r²SCAN+rVV10 gives the etch step F2(g) → 2 F (each on 1 Si), with the surface's N-Si and N-Si and N-Si parted (F2 breaking its F-F bond) on adsorbate-free β-Si₃N₄(10-10) (1.32 nm² surface cell) (remark: charges from the smooth valence density) a total Bader charge of the gas-derived atoms in the adsorbed product state of -1.69 e.